DFT results

Calculations on a two-dimensional structure of Y$_2$C$_2$IBr with rSCAN (remark: doubtful: it includes the strain energy of another functional's geometry) yield an energy of mixing from YCBr and YCI as such sheets of -0.167 meV/atom.